Calculated properties

[r2SCAN meta-GGA] tetragonal Er1 Ir1 Si3 (space group I4mm), -1.6% axial strain in the [001] direction: net spin moment = 0.5 Bohr magnetons per atom
[HSEsol] trigonal Co6 Rh1 Ru3 (space group P3m1), +3% axial strain in the [11̄00] direction (remark: doubtful): net spin moment = 1.5 Bohr magnetons per atom
[r2SCAN meta-GGA] Y6FeBi2 (space group P-62m): net spin moment = 0.0 Bohr magnetons per atom
[r2SCAN meta-GGA] VCu5 (space group Cmmm): net spin moment = 0.4 Bohr magnetons per atom
[r2SCAN meta-GGA] Ni5Co2Pt4 (space group Cm): net spin moment = 0.9 Bohr magnetons per atom
[r2SCAN meta-GGA] tetragonal Te3 Ti1 (space group P4/mmm), +2% (110) biaxial strain: net spin moment = 0.5 Bohr magnetons per atom
[r2SCAN meta-GGA] cubic Co1 Ir1 Mn1 Sn1 (space group F4̄3m), +1% axial strain in the [110] direction: net spin moment = 1.3 Bohr magnetons per atom
[optB88-vdW] cubic Pd4 Sn1 U1 (space group F4̄3m): net spin moment = 0.3 Bohr magnetons per atom
[r2SCAN meta-GGA] tetragonal Co1 Ga4 Pd3 Sr2 (space group P4̄m2): net spin moment = 0.2 Bohr magnetons per atom
[DFT (PBEsol)] orthorhombic Co1 Fe1 Mn1 Pt1 (space group Imm2), -2.4% axial strain in the [100] direction: net spin moment = 0.0 Bohr magnetons per atom
[r2SCAN+rVV10] trigonal Ba3 Cr1 O9 Ta2 (space group P3̄m1), -1% axial strain in the [0001] direction: net spin moment = 0.1 Bohr magnetons per atom
[DFT (PBEsol)] La2MnIr2 (space group C2/m): net spin moment = 0.0 Bohr magnetons per atom
[optB88-vdW] Ag2FeGeSe4 (space group Pmn21) (remark: not the ground state): net spin moment = 0.5 Bohr magnetons per atom
[PBEsol+SOC] Ru2CoPt4Ag (space group P4/mmm): net spin moment = 0.5 Bohr magnetons per atom
[WC] tetragonal Be1 Mn1 S2 (space group I4̄2d), at p = 4.5 GPa: net spin moment = 0.0 Bohr magnetons per atom
[DFT-LDA] trigonal Mg1 Mn1 O6 Te1 (space group P312), at p = 4 GPa (remark: not the ground state): net spin moment = 0.3 Bohr magnetons per atom